Relaxed structures from a DFT study of F2 adsorbed on hydroxylated wurtzite ZnO(10-10), with 3.0 terminal OH, 3.0 bridging OH and 3.0 H2O per nm²

They can include metastable forms and reference structures, such as a clean host or a free molecule. Learned potentials proposed many of the starting structures, and made any amorphous part.

A slab (F2H32O80Zn64), relaxed in r2SCAN+rVV10 with the first 88 atoms held:
178
Lattice="12.9027 0 0 0 10.3924 0 0 0 31" pbc="T T F"
H 1.854 4.167 5.003
H 8.318 4.17 5.008
H 1.847 9.373 5
H 8.319 9.37 5.009
H 6.069 4.037 5.57
H 12.515 4.037 5.569
H 6.075 9.238 5.571
H 12.517 9.236 5.568
O 1.286 4.003 5.761
O 5.088 4.026 5.765
O 7.744 4.007 5.762
O 11.533 4.026 5.764
O 1.282 9.206 5.76
O 5.092 9.226 5.764
O 7.747 9.205 5.763
O 11.533 9.224 5.76
H 4.942 3.122 6.176
H 11.389 3.121 6.174
H 4.946 8.321 6.171
H 11.388 8.32 6.169
H 1.544 2.453 6.562
H 7.999 2.456 6.565
H 1.546 7.647 6.561
H 8.002 7.651 6.565
O 4.84 1.925 7.349
O 11.291 1.925 7.347
Zn 1.596 5.087 7.326
Zn 8.048 5.091 7.327
O 4.841 7.121 7.347
O 11.292 7.121 7.347
Zn 1.595 10.286 7.326
Zn 8.048 10.287 7.33
Zn 4.858 0.016 7.388
Zn 11.307 0.016 7.384
O 1.598 1.899 7.387
O 8.049 1.902 7.389
Zn 4.857 5.213 7.388
Zn 11.308 5.212 7.388
O 1.599 7.095 7.386
O 8.051 7.097 7.39
Zn 3.285 2.573 8.286
Zn 6.37 2.577 8.334
Zn 9.738 2.574 8.288
Zn 12.822 2.575 8.333
O 3.223 4.545 8.29
O 9.675 4.546 8.292
Zn 3.287 7.769 8.285
Zn 6.372 7.772 8.333
Zn 9.739 7.77 8.288
Zn 12.823 7.772 8.332
O 3.223 9.742 8.289
O 9.676 9.742 8.292
O 0.008 4.541 8.365
O 6.46 4.542 8.366
O 0.007 9.737 8.365
O 6.46 9.737 8.367
O 3.217 1.942 10.145
O 9.669 1.943 10.146
O 3.217 7.139 10.144
O 9.669 7.139 10.147
O 0 1.941 10.18
O 6.451 1.942 10.181
Zn 0.002 5.164 10.217
Zn 3.221 5.161 10.169
Zn 6.453 5.164 10.218
Zn 9.673 5.161 10.171
O 0 7.138 10.18
O 6.451 7.138 10.181
Zn 0.001 10.359 10.217
Zn 3.221 10.357 10.169
Zn 6.452 10.36 10.218
Zn 9.673 10.357 10.171
Zn 1.617 2.58 11.08
Zn 4.825 2.575 11.082
Zn 8.068 2.58 11.08
Zn 11.278 2.576 11.082
O 1.624 4.546 11.136
O 4.824 4.545 11.131
O 8.075 4.546 11.136
O 11.277 4.545 11.132
Zn 1.617 7.777 11.079
Zn 4.826 7.771 11.081
Zn 8.068 7.777 11.08
Zn 11.279 7.772 11.082
O 1.623 9.742 11.136
O 4.824 9.74 11.131
O 8.075 9.743 11.136
O 11.276 9.74 11.132
O 8.049 7.152 12.941
O 11.285 7.151 12.946
O 1.609 1.963 12.953
O 4.836 1.96 12.957
O 8.046 1.964 12.951
O 11.29 1.959 12.954
Zn 1.62 5.192 12.99
Zn 4.839 5.179 12.991
Zn 8.053 5.185 12.992
Zn 11.285 5.18 12.982
O 1.62 7.162 12.962
O 4.83 7.154 12.963
Zn 1.623 10.385 12.99
Zn 4.834 10.377 12.986
Zn 8.059 10.389 12.987
Zn 11.286 10.382 12.982
Zn 3.222 2.602 13.882
Zn 6.446 2.575 13.921
Zn 9.664 2.58 13.878
Zn 12.901 2.576 13.9
O 0.005 4.552 13.908
O 3.22 4.578 13.942
O 6.449 4.551 13.93
O 9.671 4.551 13.9
Zn 3.231 7.759 13.929
Zn 6.452 7.781 13.9
Zn 9.659 7.779 13.868
Zn 12.895 7.785 13.867
O 3.222 9.732 13.915
O 0.005 9.759 13.915
O 6.452 9.758 13.918
O 9.671 9.752 13.903
O 3.218 1.96 15.721
O 9.657 1.959 15.724
Zn 9.741 5.183 15.747
O 9.66 7.145 15.707
O 12.877 7.151 15.734
Zn 3.321 0 15.752
Zn 12.819 0.002 15.77
O 6.45 1.957 15.794
O 12.883 1.969 15.778
Zn 3.319 5.184 15.811
Zn 6.381 5.19 15.794
Zn 12.819 5.179 15.756
O 3.214 7.157 15.828
O 6.465 7.157 15.752
Zn 6.395 10.376 15.784
Zn 9.742 10.387 15.752
Zn 1.615 2.462 16.742
Zn 4.824 2.625 16.716
Zn 11.257 2.634 16.703
O 1.603 4.483 16.689
O 8.072 4.511 16.695
O 11.286 4.545 16.73
Zn 1.578 7.767 16.663
Zn 11.25 7.829 16.657
O 1.614 9.739 16.679
O 4.843 9.734 16.725
O 8.074 9.693 16.692
O 11.285 9.732 16.721
Zn 8.068 2.507 16.772
O 4.847 4.53 16.758
Zn 8.065 7.679 16.764
Zn 4.869 7.829 16.762
H 8.148 5.076 17.513
H 8.122 10.245 17.518
H 1.668 10.285 17.515
H 1.547 4.907 17.564
H 4.743 0.53 17.928
H 11.187 0.546 17.919
H 11.214 5.742 17.886
H 5.011 5.795 18.07
O 1.922 1.401 18.314
O 4.591 1.437 18.325
O 8.391 1.412 18.321
O 11.034 1.449 18.319
O 8.469 6.611 18.313
O 11.098 6.649 18.305
O 1.145 6.708 18.308
O 5.214 6.717 18.349
H 3.615 1.441 18.531
H 10.049 1.454 18.513
H 10.117 6.671 18.529
H 0.422 6.976 18.9
H 7.836 6.721 19.03
H 1.358 1.551 19.078
H 7.833 1.565 19.089
H 4.678 6.966 19.199
F 2.46 7.069 19.303
F 3.936 7.426 20.292

A slab (F2H32O80Zn64), relaxed in r2SCAN+rVV10 with the first 88 atoms held:
178
Lattice="12.9027 0 0 0 10.3924 0 0 0 31" pbc="T T F"
H 1.854 4.167 5.003
H 8.318 4.17 5.008
H 1.847 9.373 5
H 8.319 9.37 5.009
H 6.069 4.037 5.57
H 12.515 4.037 5.569
H 6.075 9.238 5.571
H 12.517 9.236 5.568
O 1.286 4.003 5.761
O 5.088 4.026 5.765
O 7.744 4.007 5.762
O 11.533 4.026 5.764
O 1.282 9.206 5.76
O 5.092 9.226 5.764
O 7.747 9.205 5.763
O 11.533 9.224 5.76
H 4.942 3.122 6.176
H 11.389 3.121 6.174
H 4.946 8.321 6.171
H 11.388 8.32 6.169
H 1.544 2.453 6.562
H 7.999 2.456 6.565
H 1.546 7.647 6.561
H 8.002 7.651 6.565
O 4.84 1.925 7.349
O 11.291 1.925 7.347
Zn 1.596 5.087 7.326
Zn 8.048 5.091 7.327
O 4.841 7.121 7.347
O 11.292 7.121 7.347
Zn 1.595 10.286 7.326
Zn 8.048 10.287 7.33
Zn 4.858 0.016 7.388
Zn 11.307 0.016 7.384
O 1.598 1.899 7.387
O 8.049 1.902 7.389
Zn 4.857 5.213 7.388
Zn 11.308 5.212 7.388
O 1.599 7.095 7.386
O 8.051 7.097 7.39
Zn 3.285 2.573 8.286
Zn 6.37 2.577 8.334
Zn 9.738 2.574 8.288
Zn 12.822 2.575 8.333
O 3.223 4.545 8.29
O 9.675 4.546 8.292
Zn 3.287 7.769 8.285
Zn 6.372 7.772 8.333
Zn 9.739 7.77 8.288
Zn 12.823 7.772 8.332
O 3.223 9.742 8.289
O 9.676 9.742 8.292
O 0.008 4.541 8.365
O 6.46 4.542 8.366
O 0.007 9.737 8.365
O 6.46 9.737 8.367
O 3.217 1.942 10.145
O 9.669 1.943 10.146
O 3.217 7.139 10.144
O 9.669 7.139 10.147
O 0 1.941 10.18
O 6.451 1.942 10.181
Zn 0.002 5.164 10.217
Zn 3.221 5.161 10.169
Zn 6.453 5.164 10.218
Zn 9.673 5.161 10.171
O 0 7.138 10.18
O 6.451 7.138 10.181
Zn 0.001 10.359 10.217
Zn 3.221 10.357 10.169
Zn 6.452 10.36 10.218
Zn 9.673 10.357 10.171
Zn 1.617 2.58 11.08
Zn 4.825 2.575 11.082
Zn 8.068 2.58 11.08
Zn 11.278 2.576 11.082
O 1.624 4.546 11.136
O 4.824 4.545 11.131
O 8.075 4.546 11.136
O 11.277 4.545 11.132
Zn 1.617 7.777 11.079
Zn 4.826 7.771 11.081
Zn 8.068 7.777 11.08
Zn 11.279 7.772 11.082
O 1.623 9.742 11.136
O 4.824 9.74 11.131
O 8.075 9.743 11.136
O 11.276 9.74 11.132
O 1.598 1.963 12.951
O 4.847 1.962 12.959
O 8.049 1.961 12.952
O 11.293 1.958 12.956
Zn 1.607 5.191 12.988
Zn 4.845 5.182 12.985
Zn 8.059 5.191 12.99
Zn 11.29 5.183 12.985
O 1.597 7.159 12.95
O 4.845 7.155 12.956
O 8.047 7.16 12.952
O 11.291 7.155 12.956
Zn 1.605 10.387 12.986
Zn 4.846 10.382 12.982
Zn 8.059 10.385 12.991
Zn 11.288 10.378 12.985
Zn 3.217 2.588 13.867
Zn 6.456 2.581 13.922
Zn 9.668 2.582 13.879
Zn 12.898 2.579 13.914
O 0.002 4.556 13.924
O 3.222 4.559 13.902
O 6.455 4.559 13.933
O 9.671 4.555 13.903
Zn 3.218 7.776 13.87
Zn 6.45 7.776 13.92
Zn 9.667 7.778 13.88
Zn 12.898 7.775 13.914
O 3.222 9.749 13.892
O 0.002 9.753 13.923
O 6.452 9.755 13.933
O 9.671 9.751 13.906
O 3.206 1.956 15.715
O 9.66 1.958 15.723
Zn 3.3 5.2 15.747
O 9.656 7.15 15.724
O 3.211 7.164 15.722
Zn 3.29 10.382 15.73
O 6.453 1.963 15.802
O 12.901 1.96 15.79
Zn 6.39 5.193 15.794
Zn 9.747 5.185 15.752
Zn 12.832 5.185 15.784
O 6.445 7.167 15.8
O 12.896 7.156 15.788
Zn 6.394 10.383 15.794
Zn 9.749 10.387 15.755
Zn 12.828 10.381 15.781
Zn 4.813 2.641 16.669
Zn 11.265 2.627 16.703
O 1.62 4.516 16.69
O 4.831 4.543 16.727
O 8.069 4.509 16.701
O 11.284 4.535 16.727
Zn 4.814 7.83 16.706
Zn 11.262 7.82 16.7
O 1.618 9.707 16.685
O 4.824 9.746 16.733
O 8.07 9.71 16.701
O 11.286 9.727 16.725
Zn 1.617 2.512 16.75
Zn 8.079 2.503 16.789
Zn 1.615 7.698 16.757
Zn 8.075 7.708 16.773
H 1.669 5.071 17.514
H 8.124 5.068 17.524
H 1.665 10.248 17.513
H 8.139 10.279 17.521
H 4.689 0.48 17.838
H 11.212 0.543 17.919
H 4.73 5.744 17.923
H 11.186 5.732 17.912
O 4.513 1.401 18.246
O 1.951 1.435 18.322
O 8.441 1.393 18.313
O 11.061 1.446 18.32
O 1.926 6.619 18.321
O 4.578 6.649 18.324
O 8.386 6.611 18.324
O 11.039 6.636 18.319
H 3.516 1.417 18.473
H 10.069 1.447 18.501
H 10.056 6.645 18.515
H 3.595 6.656 18.518
H 7.92 1.528 19.11
H 1.423 1.612 19.105
H 1.357 6.779 19.079
H 7.831 6.772 19.091
F 5.82 1.488 19.886
F 6.843 1.552 20.975

A slab (F2H32O80Zn64), relaxed in r2SCAN+rVV10 with the first 88 atoms held:
178
Lattice="12.9027 0 0 0 10.3924 0 0 0 31" pbc="T T F"
H 1.854 4.167 5.003
H 8.318 4.17 5.008
H 1.847 9.373 5
H 8.319 9.37 5.009
H 6.069 4.037 5.57
H 12.515 4.037 5.569
H 6.075 9.238 5.571
H 12.517 9.236 5.568
O 1.286 4.003 5.761
O 5.088 4.026 5.765
O 7.744 4.007 5.762
O 11.533 4.026 5.764
O 1.282 9.206 5.76
O 5.092 9.226 5.764
O 7.747 9.205 5.763
O 11.533 9.224 5.76
H 4.942 3.122 6.176
H 11.389 3.121 6.174
H 4.946 8.321 6.171
H 11.388 8.32 6.169
H 1.544 2.453 6.562
H 7.999 2.456 6.565
H 1.546 7.647 6.561
H 8.002 7.651 6.565
O 4.84 1.925 7.349
O 11.291 1.925 7.347
Zn 1.596 5.087 7.326
Zn 8.048 5.091 7.327
O 4.841 7.121 7.347
O 11.292 7.121 7.347
Zn 1.595 10.286 7.326
Zn 8.048 10.287 7.33
Zn 4.858 0.016 7.388
Zn 11.307 0.016 7.384
O 1.598 1.899 7.387
O 8.049 1.902 7.389
Zn 4.857 5.213 7.388
Zn 11.308 5.212 7.388
O 1.599 7.095 7.386
O 8.051 7.097 7.39
Zn 3.285 2.573 8.286
Zn 6.37 2.577 8.334
Zn 9.738 2.574 8.288
Zn 12.822 2.575 8.333
O 3.223 4.545 8.29
O 9.675 4.546 8.292
Zn 3.287 7.769 8.285
Zn 6.372 7.772 8.333
Zn 9.739 7.77 8.288
Zn 12.823 7.772 8.332
O 3.223 9.742 8.289
O 9.676 9.742 8.292
O 0.008 4.541 8.365
O 6.46 4.542 8.366
O 0.007 9.737 8.365
O 6.46 9.737 8.367
O 3.217 1.942 10.145
O 9.669 1.943 10.146
O 3.217 7.139 10.144
O 9.669 7.139 10.147
O 0 1.941 10.18
O 6.451 1.942 10.181
Zn 0.002 5.164 10.217
Zn 3.221 5.161 10.169
Zn 6.453 5.164 10.218
Zn 9.673 5.161 10.171
O 0 7.138 10.18
O 6.451 7.138 10.181
Zn 0.001 10.359 10.217
Zn 3.221 10.357 10.169
Zn 6.452 10.36 10.218
Zn 9.673 10.357 10.171
Zn 1.617 2.58 11.08
Zn 4.825 2.575 11.082
Zn 8.068 2.58 11.08
Zn 11.278 2.576 11.082
O 1.624 4.546 11.136
O 4.824 4.545 11.131
O 8.075 4.546 11.136
O 11.277 4.545 11.132
Zn 1.617 7.777 11.079
Zn 4.826 7.771 11.081
Zn 8.068 7.777 11.08
Zn 11.279 7.772 11.082
O 1.623 9.742 11.136
O 4.824 9.74 11.131
O 8.075 9.743 11.136
O 11.276 9.74 11.132
Zn 8.057 -0.001 12.986
O 1.605 1.964 12.955
O 4.838 1.955 12.956
O 8.046 1.968 12.959
O 11.301 1.961 12.956
Zn 1.608 5.191 12.988
Zn 4.838 5.181 12.985
Zn 8.059 5.187 12.991
Zn 11.297 5.186 12.984
O 1.596 7.16 12.95
O 4.84 7.154 12.955
O 8.05 7.157 12.951
O 11.296 7.158 12.955
Zn 1.606 10.388 12.989
Zn 4.836 10.376 12.983
Zn 11.294 10.381 12.983
Zn 0.007 2.583 13.916
Zn 3.222 2.579 13.898
Zn 6.434 2.577 13.92
Zn 9.676 2.59 13.863
O 0.003 4.561 13.931
O 3.218 4.552 13.897
O 6.452 4.553 13.925
O 9.677 4.56 13.903
Zn -0.001 7.777 13.918
Zn 3.215 7.778 13.878
Zn 6.447 7.772 13.911
Zn 9.669 7.783 13.867
O 0 9.756 13.93
O 3.218 9.751 13.902
O 6.454 9.751 13.922
O 9.67 9.757 13.901
Zn 3.291 0.001 15.747
O 3.23 1.964 15.746
O 9.681 1.951 15.715
Zn 3.291 5.18 15.746
Zn 9.77 5.219 15.745
O 3.199 7.145 15.719
O 9.671 7.179 15.719
Zn 9.752 10.377 15.745
O 6.434 1.949 15.802
O 0.005 1.963 15.792
Zn 6.371 5.183 15.787
Zn 12.842 5.196 15.79
O 6.445 7.156 15.787
O 12.895 7.169 15.795
Zn 6.362 10.373 15.777
Zn 12.838 10.384 15.79
O 8.087 4.522 16.646
Zn 8.079 2.535 16.653
Zn 11.282 2.645 16.683
O 1.614 4.51 16.699
O 4.822 4.538 16.718
O 11.288 4.548 16.731
Zn 4.805 7.799 16.701
Zn 11.272 7.838 16.714
O 1.616 9.709 16.694
O 4.822 9.707 16.714
O 8.063 9.709 16.69
O 11.281 9.753 16.748
Zn 1.633 2.506 16.771
Zn 4.834 2.635 16.794
Zn 1.622 7.704 16.767
Zn 8.066 7.679 16.757
H 8.118 4.998 17.512
H 1.669 5.071 17.52
H 8.088 10.191 17.539
H 1.66 10.27 17.517
H 4.689 0.452 17.872
H 11.162 0.532 17.88
H 4.741 5.722 17.933
H 11.194 5.758 17.937
O 4.557 1.347 18.316
O 1.899 1.398 18.325
O 11.049 1.442 18.309
F 8.294 1.538 18.319
O 1.924 6.609 18.322
O 4.585 6.631 18.325
O 8.43 6.658 18.33
O 11.045 6.663 18.333
H 3.581 1.377 18.529
H 3.604 6.636 18.523
H 10.056 6.675 18.525
H 10.102 1.483 18.556
H 1.332 1.564 19.082
H 7.02 2.353 19.052
O 6.354 3.085 19.142
H 7.835 6.745 19.079
H 1.357 6.769 19.081
F 7.288 4.162 19.377

A slab (F2H32O80Zn64), relaxed in r2SCAN+rVV10 with the first 88 atoms held:
178
Lattice="12.9027 0 0 0 10.3924 0 0 0 31" pbc="T T F"
H 1.854 4.167 5.003
H 8.318 4.17 5.008
H 1.847 9.373 5
H 8.319 9.37 5.009
H 6.069 4.037 5.57
H 12.515 4.037 5.569
H 6.075 9.238 5.571
H 12.517 9.236 5.568
O 1.286 4.003 5.761
O 5.088 4.026 5.765
O 7.744 4.007 5.762
O 11.533 4.026 5.764
O 1.282 9.206 5.76
O 5.092 9.226 5.764
O 7.747 9.205 5.763
O 11.533 9.224 5.76
H 4.942 3.122 6.176
H 11.389 3.121 6.174
H 4.946 8.321 6.171
H 11.388 8.32 6.169
H 1.544 2.453 6.562
H 7.999 2.456 6.565
H 1.546 7.647 6.561
H 8.002 7.651 6.565
O 4.84 1.925 7.349
O 11.291 1.925 7.347
Zn 1.596 5.087 7.326
Zn 8.048 5.091 7.327
O 4.841 7.121 7.347
O 11.292 7.121 7.347
Zn 1.595 10.286 7.326
Zn 8.048 10.287 7.33
Zn 4.858 0.016 7.388
Zn 11.307 0.016 7.384
O 1.598 1.899 7.387
O 8.049 1.902 7.389
Zn 4.857 5.213 7.388
Zn 11.308 5.212 7.388
O 1.599 7.095 7.386
O 8.051 7.097 7.39
Zn 3.285 2.573 8.286
Zn 6.37 2.577 8.334
Zn 9.738 2.574 8.288
Zn 12.822 2.575 8.333
O 3.223 4.545 8.29
O 9.675 4.546 8.292
Zn 3.287 7.769 8.285
Zn 6.372 7.772 8.333
Zn 9.739 7.77 8.288
Zn 12.823 7.772 8.332
O 3.223 9.742 8.289
O 9.676 9.742 8.292
O 0.008 4.541 8.365
O 6.46 4.542 8.366
O 0.007 9.737 8.365
O 6.46 9.737 8.367
O 3.217 1.942 10.145
O 9.669 1.943 10.146
O 3.217 7.139 10.144
O 9.669 7.139 10.147
O 0 1.941 10.18
O 6.451 1.942 10.181
Zn 0.002 5.164 10.217
Zn 3.221 5.161 10.169
Zn 6.453 5.164 10.218
Zn 9.673 5.161 10.171
O 0 7.138 10.18
O 6.451 7.138 10.181
Zn 0.001 10.359 10.217
Zn 3.221 10.357 10.169
Zn 6.452 10.36 10.218
Zn 9.673 10.357 10.171
Zn 1.617 2.58 11.08
Zn 4.825 2.575 11.082
Zn 8.068 2.58 11.08
Zn 11.278 2.576 11.082
O 1.624 4.546 11.136
O 4.824 4.545 11.131
O 8.075 4.546 11.136
O 11.277 4.545 11.132
Zn 1.617 7.777 11.079
Zn 4.826 7.771 11.081
Zn 8.068 7.777 11.08
Zn 11.279 7.772 11.082
O 1.623 9.742 11.136
O 4.824 9.74 11.131
O 8.075 9.743 11.136
O 11.276 9.74 11.132
O 1.618 1.949 12.947
O 4.839 1.944 12.941
O 1.596 7.141 12.943
O 4.844 7.14 12.947
O 8.057 7.163 12.948
O 11.284 7.152 12.95
O 8.061 1.965 12.965
O 11.3 1.97 12.972
Zn 1.617 5.17 12.999
Zn 4.834 5.165 12.994
Zn 8.077 5.192 12.986
Zn 11.285 5.176 12.988
Zn 1.619 10.375 12.997
Zn 4.826 10.367 12.998
Zn 8.056 10.386 12.996
Zn 11.288 10.389 12.991
Zn 3.237 2.522 13.938
Zn 0.034 2.561 13.938
Zn 6.431 2.561 13.924
Zn 9.678 2.561 13.922
O 3.223 4.498 13.879
O 6.472 4.535 13.872
O 9.673 4.535 13.906
O 12.896 4.537 13.892
Zn -0.001 7.774 13.905
Zn 3.218 7.757 13.882
Zn 6.449 7.781 13.909
Zn 9.672 7.798 13.879
O 3.22 9.723 13.893
O 12.897 9.75 13.891
O 6.449 9.753 13.9
O 9.675 9.772 13.903
O 3.24 1.851 15.742
Zn 6.429 5.155 15.742
O 3.206 7.059 15.684
O 6.462 7.112 15.747
O 9.661 7.147 15.705
O 0.089 1.944 15.796
O 6.412 1.95 15.765
O 9.673 1.941 15.793
Zn 3.3 5.094 15.756
Zn 9.75 5.193 15.757
Zn 12.813 5.182 15.757
O 12.87 7.142 15.758
Zn 0.017 10.348 15.786
Zn 3.231 10.303 15.819
Zn 9.656 10.338 15.814
Zn 6.426 10.371 15.811
O 1.561 4.523 16.584
O 4.899 4.473 16.606
O 1.606 9.624 16.62
O 4.849 9.605 16.593
Zn 8.034 2.516 16.719
Zn 11.331 2.602 16.69
O 8.091 4.496 16.68
O 11.278 4.503 16.7
Zn 1.624 7.712 16.739
Zn 4.811 7.716 16.662
Zn 8.056 7.795 16.739
Zn 11.266 7.826 16.673
O 8.043 9.712 16.656
O 11.291 9.734 16.656
Zn 1.724 2.504 16.893
Zn 4.72 2.589 17.001
H 1.656 5.04 17.431
H 8.121 5.099 17.486
H 1.413 0.263 17.89
H 5.133 0.415 17.933
H 11.321 0.49 17.86
H 4.739 5.636 17.892
H 11.181 5.753 17.935
H 8.01 0.548 18.04
F 3.123 3.092 18.15
O 1.942 6.563 18.246
O 8.352 6.583 18.228
O 11.434 1.387 18.3
O 4.569 6.544 18.266
O 10.996 6.66 18.295
O 1.278 1.124 18.391
O 5.234 1.284 18.376
O 7.804 1.452 18.378
H 3.575 6.546 18.444
H 6.792 1.407 18.53
H 10.003 6.649 18.453
H 12.358 1.361 18.626
H 2.038 1.16 19.038
H 7.812 6.725 19.01
H 1.449 6.734 19.053
H 4.186 1.135 19.292
F 3.383 0.872 19.869

A slab (F2H32O80Zn64), relaxed in r2SCAN+rVV10 with the first 88 atoms held:
178
Lattice="12.9027 0 0 0 10.3924 0 0 0 31" pbc="T T F"
H 1.854 4.167 5.003
H 8.318 4.17 5.008
H 1.847 9.373 5
H 8.319 9.37 5.009
H 6.069 4.037 5.57
H 12.515 4.037 5.569
H 6.075 9.238 5.571
H 12.517 9.236 5.568
O 1.286 4.003 5.761
O 5.088 4.026 5.765
O 7.744 4.007 5.762
O 11.533 4.026 5.764
O 1.282 9.206 5.76
O 5.092 9.226 5.764
O 7.747 9.205 5.763
O 11.533 9.224 5.76
H 4.942 3.122 6.176
H 11.389 3.121 6.174
H 4.946 8.321 6.171
H 11.388 8.32 6.169
H 1.544 2.453 6.562
H 7.999 2.456 6.565
H 1.546 7.647 6.561
H 8.002 7.651 6.565
O 4.84 1.925 7.349
O 11.291 1.925 7.347
Zn 1.596 5.087 7.326
Zn 8.048 5.091 7.327
O 4.841 7.121 7.347
O 11.292 7.121 7.347
Zn 1.595 10.286 7.326
Zn 8.048 10.287 7.33
Zn 4.858 0.016 7.388
Zn 11.307 0.016 7.384
O 1.598 1.899 7.387
O 8.049 1.902 7.389
Zn 4.857 5.213 7.388
Zn 11.308 5.212 7.388
O 1.599 7.095 7.386
O 8.051 7.097 7.39
Zn 3.285 2.573 8.286
Zn 6.37 2.577 8.334
Zn 9.738 2.574 8.288
Zn 12.822 2.575 8.333
O 3.223 4.545 8.29
O 9.675 4.546 8.292
Zn 3.287 7.769 8.285
Zn 6.372 7.772 8.333
Zn 9.739 7.77 8.288
Zn 12.823 7.772 8.332
O 3.223 9.742 8.289
O 9.676 9.742 8.292
O 0.008 4.541 8.365
O 6.46 4.542 8.366
O 0.007 9.737 8.365
O 6.46 9.737 8.367
O 3.217 1.942 10.145
O 9.669 1.943 10.146
O 3.217 7.139 10.144
O 9.669 7.139 10.147
O 0 1.941 10.18
O 6.451 1.942 10.181
Zn 0.002 5.164 10.217
Zn 3.221 5.161 10.169
Zn 6.453 5.164 10.218
Zn 9.673 5.161 10.171
O 0 7.138 10.18
O 6.451 7.138 10.181
Zn 0.001 10.359 10.217
Zn 3.221 10.357 10.169
Zn 6.452 10.36 10.218
Zn 9.673 10.357 10.171
Zn 1.617 2.58 11.08
Zn 4.825 2.575 11.082
Zn 8.068 2.58 11.08
Zn 11.278 2.576 11.082
O 1.624 4.546 11.136
O 4.824 4.545 11.131
O 8.075 4.546 11.136
O 11.277 4.545 11.132
Zn 1.617 7.777 11.079
Zn 4.826 7.771 11.081
Zn 8.068 7.777 11.08
Zn 11.279 7.772 11.082
O 1.623 9.742 11.136
O 4.824 9.74 11.131
O 8.075 9.743 11.136
O 11.276 9.74 11.132
O 8.055 7.157 12.949
O 1.599 1.962 12.952
O 4.843 1.96 12.953
O 8.046 1.964 12.952
O 11.287 1.956 12.952
Zn 1.611 5.191 12.989
Zn 4.836 5.182 12.988
Zn 8.054 5.189 12.99
Zn 11.283 5.184 12.982
O 1.599 7.16 12.958
O 4.845 7.155 12.956
O 11.297 7.156 12.961
Zn 1.609 10.383 12.991
Zn 4.841 10.38 12.983
Zn 8.06 10.389 12.988
Zn 11.29 10.376 12.984
Zn 3.221 2.597 13.864
Zn 6.447 2.58 13.919
Zn 9.665 2.581 13.879
Zn 12.893 2.584 13.901
O 3.218 4.57 13.924
O 6.448 4.557 13.928
O 9.668 4.554 13.902
O 12.901 4.562 13.918
Zn 3.223 7.771 13.878
Zn 6.456 7.782 13.906
Zn 9.669 7.78 13.88
Zn 12.9 7.767 13.926
O 0 9.742 13.92
O 3.223 9.742 13.898
O 6.454 9.759 13.927
O 9.671 9.752 13.903
Zn 3.323 0.01 15.735
O 3.236 1.968 15.705
O 9.652 1.956 15.724
Zn 9.74 5.188 15.75
O 3.22 7.149 15.74
O 9.67 7.153 15.725
Zn 6.391 0.006 15.786
O 6.442 1.978 15.798
O 12.869 1.955 15.768
Zn 3.285 5.183 15.789
Zn 6.38 5.186 15.787
Zn 12.816 5.178 15.775
O 0.016 7.153 15.825
O 6.462 7.157 15.774
Zn 9.745 10.384 15.752
Zn 12.81 10.381 15.774
Zn 1.614 2.444 16.705
Zn 4.816 2.649 16.721
Zn 11.256 2.626 16.705
O 1.592 4.465 16.654
O 8.065 4.515 16.694
O 11.275 4.534 16.727
Zn 1.638 7.778 16.697
Zn 4.843 7.843 16.674
Zn 11.265 7.819 16.726
O 4.841 9.745 16.725
O 8.067 9.708 16.693
O 11.276 9.724 16.73
O 1.62 9.768 16.652
Zn 8.069 2.511 16.77
O 4.832 4.561 16.758
Zn 8.077 7.703 16.761
H 8.115 5.078 17.515
H 1.668 10.29 17.5
H 8.118 10.264 17.518
H 1.516 4.705 17.605
H 11.181 0.537 17.923
H 4.726 0.56 17.932
H 11.169 5.72 17.918
H 4.759 5.751 17.922
O 1.936 1.431 18.304
O 8.374 1.415 18.323
O 11.028 1.443 18.32
O 4.572 1.464 18.328
O 8.37 6.609 18.317
O 11.026 6.624 18.325
O 4.731 6.676 18.322
H 10.046 1.45 18.517
H 3.583 1.477 18.509
H 10.046 6.637 18.526
F 2.051 7.268 18.509
H 3.82 6.798 18.654
H 1.4 1.646 19.072
H 7.812 1.576 19.085
H 1.574 6.02 19.119
H 7.787 6.764 19.065
O 1.375 5.039 19.321
F 2.739 4.599 19.484
